Calculated properties

Task: estimate the r2SCAN+rVV10 with HSE06 band edges result for F-43m ZnSe(100) on Pm-3m PbTiO3(100).
Answer: valence-band offset (film minus the substrate) 0.859 eV and conduction-band offset (film minus the substrate) 0.494 eV